Computed values

Crystal	Symmetry	Case	Method	Result
BaRuGa3	Pm-3m	-	r2SCAN	calculated density 6.58 g/cm³; energy above the convex hull of competing phases -51 meV per atom; cohesive energy 3.90 eV per atom; DOS at EF 0.56 per eV per atom
antiperovskite InY₃C	-	-	r2SCAN	calculated density 5.49 g/cm³; cohesive energy 5.17 eV per atom; DOS at EF 0.067 per eV per atom
Nb₈Ta	I4/mmm, tetragonal	-	PBEsol	calculated density 9.71 g/cm³; energy above the convex hull of competing phases 2 meV per atom; DOS at EF 1.46 per eV per atom
InAg₁₇Pt₉	R3m, rhombohedral	no spin	r2SCAN	calculated density 13.85 g/cm³; cohesive energy 3.86 eV per atom; DOS at EF 0.356 per eV per atom